DFT results

Sr2Pt3LiAs4 in P-4m2; r²SCAN; electronic density of states near the Fermi level (within about 0.2 eV): 0.352 states/eV per atom